Within PBEsol, rutile TiO2 ((101) film at -0.5% biaxial strain, space group P21/c) (remark: not checked against measurements; its symmetry isn't settled) is found to have a strain energy referenced to the fully relaxed, stress-free cell of 1.7 meV per formula unit and an average biaxial stress (+ tensile, − compressive) of -1.8 GPa.